N dangling bond (backed by two Ga and one Al) near the interface of Si₃N₄ on the polar faces of Al₀.₂₅Ga₀.₇₅N, 0.8 Å into the Al0.25Ga0.75N from interface 2, the N face, (000-1), of Al0.25Ga0.75N against Si3N4, total charge 0, reaction: N-H + H′2 → N-H′ + HH′; r2SCAN+rVV10 (remark: one path at one site in one model; more than one step, with one saddle converged; not checked against measurements); energy of the transition state with respect to a lone neutral passivated site and a free H₂ molecule 1.77 eV
a Ge dangling bond (backed by two Ge and one O) near the interface of Al2O3 on Ge(001), 0.3 Å into the Ge from interface 2, the lower (001) face of Ge against Al2O3, total charge 0, reaction: Ge-H + H′2 → Ge-H′ + HH′; r2SCAN+rVV10 (remark: one path at one site in one model; more than one step, with one saddle converged; not checked against measurements); energy of the transition state with respect to a lone neutral passivated site and a free H₂ molecule 1.85 eV